Simulation summary

crystal  case  functional  remark  result
gaseous WH3  name: tungsten trihydride  ωB97M-V//ωB97X-D3(BJ)  -  weight of W-centered 5d orbitals in the relaxed anion's excess-electron orbital 70 %; weight of H-centered 1s orbitals in the relaxed anion's excess-electron orbital 20 %; fraction of the excess-electron orbital not spanned by the occupied free-atom shells at the anion equilibrium geometry 6 %; r.m.s. radius of the attached electron's orbital in the geometry-optimised anion 1.7 Å
interstitial C at the Σ3 (112)[1-10] symmetric tilt grain boundary in L12 Al3Sc  solute concentration at the boundary of 1 atom/1.64 nm²  RPBE  not checked against measurements  lowest segregation energy relative to an interstitial site in bulk Al3Sc (negative = favored) -0.68 eV